DFT results

orthorhombic dilanthanum trisulfide (space group Pnma); r²SCAN+rVV10; vibrational free energy (50 K): 32 meV/atom; vibrational free energy (100 K): 28 meV/atom; vibrational free energy (200 K): 10 meV/atom; vibrational free energy (298 K): -19 meV/atom; vibrational free energy (600 K): -150 meV/atom; vibrational free energy (1000 K): -383 meV/atom
tetragonal Ag2MgSiSe4 (space group I-42m); r²SCAN+rVV10; vibrational free energy (50 K): 29 meV/atom; vibrational free energy (100 K): 23 meV/atom; vibrational free energy (200 K): -2 meV/atom; vibrational free energy (298 K): -37 meV/atom; vibrational free energy (600 K): -188 meV/atom; vibrational free energy (1000 K): -448 meV/atom